Computed values

[r²SCAN+rVV10] bare Cu(111), C atom (bonded to 3 H and O; one of 4 alike) of intact adsorbed Si(OMe)4, coverage 1.14 per nm²: shortest bond length C-H = 1.09 Å, longest bond length C-H = 1.10 Å, bond length C-O = 1.43 Å, height above the adsorbate-free surface's top heavy atom = 3.8 Å
[r²SCAN+rVV10] clean monoclinic ZrO2(-111) slab, C atom (bonded to 2 H, C and Al, and to Zr of the surface) of intact adsorbed AlEt3, surface coverage 0.75 nm⁻²: shortest bond length C-H = 1.10 Å, longest bond length C-H = 1.11 Å, bond length C-C = 1.53 Å, bond length C-Al = 2.10 Å, bond length C-Zr (to the surface) = 2.68 Å, height above the adsorbate-free surface's top heavy atom = 1.8 Å
[r²SCAN+rVV10] am-Al2O3 with a surface OH concentration of 7.2 per nm², C atom (in a molecule with no bond to the surface; bonded to 2 H, C and Ru; one of 2 alike) of intact adsorbed (2,4-dimethylpentadienyl)(ethylcyclopentadienyl)ruthenium, surface coverage 0.90 nm⁻² (remark: one small patch, and a learned potential made the glass; the surface is metastable, as it has a lower form): shortest bond length C-H = 1.08 Å, longest bond length C-H = 1.09 Å, bond length C-C = 1.43 Å, bond length C-Ru = 2.17 Å, height above the adsorbate-free surface's top heavy atom = 2.2 Å
[r²SCAN+rVV10] Ru(0001) surface with a monolayer of hydrogen adsorbed at fcc hollow sites, C atom (in a molecule with no bond to the surface; bonded to 2 H and 2 C; one of 2 alike) of intact adsorbed Ru(EtCp)2, surface coverage 0.99 nm⁻²: shortest bond length C-H = 1.09 Å, longest bond length C-H = 1.10 Å, shortest bond length C-C = 1.49 Å, longest bond length C-C = 1.53 Å, height above the adsorbate-free surface's top heavy atom = 4.1 Å
[r²SCAN+rVV10] hydroxylated monoclinic HfO2(-111) surface (2.3 terminal OH/nm², 2.3 bridging OH/nm²), C atom (in C4H12N2Sb; bonded to 3 H and N; 1.1 Å above the adsorbate-free surface's top heavy atom; one of 3 alike) of the adsorbed product of the step O-H* + Sb(NMe2)3 → O-Sb(NMe2)2* + HNMe2, surface coverage 0.76 nm⁻² (remark: the product may have lower forms): shortest bond length C-H = 1.09 Å, longest bond length C-H = 1.10 Å, bond length C-N = 1.49 Å